First-principles data

- a-InGaZnO4 model prepared by cooling at 270 K/ps, O atom (bonded to 2 In and 1 Ga; 3.69 Å from the defect) at interstitial H (charge -1; as a hydroxyl; nearest metals Ga at 2.5 Å, Zn at 2.6 Å, Zn at 2.7 Å, In at 2.7 Å and Zn at 2.8 Å): DFT-r2SCAN (remark: not checked against measurements; a learned potential made the glass; it may ionize in a larger cell; metals trap two of the electrons, and in HSE06 such forms are almost never as stable as charge +1; includes a lasting rearrangement of the glass; without the cell's charged background, about 0.2 eV higher per unit of positive charge; with the core hole its sign may differ) O 1s binding energy shift in the initial-state approximation, relative to the O mean in the pristine film -0.07 eV, initial-state oxygen 1s core-electron binding energy minus that of the same atom without the defect -0.10 eV